Simulation summary

r2SCAN meta-GGA gives ordered Hf<sub>0.25</sub>Zr<sub>0.5</sub>Ti<sub>0.25</sub>O<sub>2</sub> (No. 111) (remark: without LO-TO splitting) a highest Γ-point phonon frequency of 745 cm⁻¹.
r2SCAN meta-GGA predicts that cubic CaHfF<sub>6</sub> has an E<sub>form</sub> of -4.14 eV atom⁻¹.
HSEsol predicts that LaYPtPd (No. 38) has a DOS near E<sub>F</sub> (about ±0.2 eV) of 0.526 states/eV per atom and an average electron speed at the Fermi level of 5.361 10⁵ m/s.
HSE06 hybrid DFT gives BaCaO2 (P63/mmc) (remark: without LO-TO splitting) a highest Γ-point phonon frequency of 503 cm⁻¹.
PET-OMat-S (machine-learned potential) gives Ba<sub>2</sub>Cu<sub>2</sub>CoO<sub>2</sub>S<sub>2</sub> (No. 139) (P = 12 GPa) (remark: doubtful: it relaxed to a cell whose proportions differ from the given one's by over 8%) a softest optical mode frequency at q = 0 (negative if unstable) of 71.86 cm⁻¹.
PET-OMat-S (machine-learned potential) predicts that Li2CoSnS4 (I-42m) has an elastic stiffness coefficient c<sub>44</sub> of 24.09 GPa, a polycrystalline Poisson's ratio ν (Hill average) of 0.305, a speed of sound (longitudinal, polycrystalline) of 4.804 km s⁻¹, a S-wave velocity of the polycrystalline material of 2.546 km s⁻¹ and a Debye characteristic temperature from elastic data of 307.1 K.
HSE06 hybrid DFT predicts that ScSn3C3N (Pm) (remark: without LO-TO splitting) has a highest Γ-point phonon frequency of 671 cm⁻¹.
MACE-MPA-0+D3(BJ) (machine-learned potential) predicts that 2-MnP<sub>4</sub> (No. 2) (ε<sub>biax</sub> = -2% in the (010) plane) has an elastic strain energy of 13.82 meV atom⁻¹ and an average in-plane stress (tensile positive) of -8.083 GPa.